## strontium antimonide Sr3Sb5 (P-1, triclinic)
r2SCAN+rVV10 results
DOS(EF) (with SOC): 0.33 per eV per atom

## cesium thorium selenide Cs2ThSe3 (C2/m, monoclinic)
r2SCAN+rVV10 results
electron effective mass at 2° from the normal to the bc plane: 0.95 m_0
electron effective mass along the b axis: 0.98 m_0
electron effective mass at 2° from the c axis: 1.4 m_0